DFT results

Q: What does HSE06 give for MoLaN3 (P2_1/m, no. 11) (biaxial ε_∥ = +2%, (001) plane)?
A: The maximum distance from La to its first-shell neighbors is 2.579 Å.